1. amorphous InGaZnO4 with a low mass density of 5.53 g cm⁻³, Zn atom (bonded to 4 O at 1.90 to 2.10 Å), defect-free, quenched sample 8: HSE06 on r2SCAN geometries (remark: such values missed their lab check; a learned potential made the glass) quadrupole coupling C_Q of ⁶⁷Zn 25.4 MHz